Computed values

When SnCaKRbO₄ [No. 10] is calculated with optB88-vdW, the mixing enthalpy with respect to P2/m K₂CaSnO₄ and P2/m Rb₂CaSnO₄ is -12.46 meV per atom.